Within PBE, a 2D sheet of ordered PtS0.5Se1.5 (same cell size and shape as Ge2SSe3) is found to have a calculated electronic band gap of 1.13 eV.
Within r²SCAN+rVV10, ordered SnSe0.5Te1.5 (#156) is found to have a density of 6.365 g/cm3, a mean nearest-neighbor separation of 2.951 Å, a lattice parameter along the a axis of 4.051 Å, a cell parameter along the c axis of 12.83 Å and an average distance from the Sn site to its 6 nearest neighbors of 3.047 Å.
Within PET-OMat-S+D3(BJ) (machine-learned potential), ordered ZnS0.5Se0.5 (#115) (+0.8% biaxial strain parallel to (110)) (remark: without LO-TO splitting) is found to have a maximum zone-center phonon frequency (no LO-TO splitting) of 286 cm^-1.
Within HSE06, CsRbBr2 (P4/mmm) is found to have a calculated Eg^dir of 5.487 eV.